DFT results

According to ωB97X-D3(BJ), the transition state for gas-phase ligand exchange between ZnCl2 and SiH2I2 to give ZnClI and SiH2ClI (singlet path) has an interatomic distance R(Si-Cl) of the incipient bond of 2.33 Å and a Mayer bond order between the bond-forming Si and Cl atoms of 0.68.

At the ωB97X-D3(BJ) level, the encounter complex for gas-phase formation of Ir(N(CH3)2)Cl2 and SiH3Cl from IrCl3 and SiH3N(CH3)2 by ligand exchange (triplet) shows a silicon–chlorine distance for the bond that the reaction forms of 3.32 Å and a Mayer bond order of the new Si–Cl bond made by the reaction of 0.05.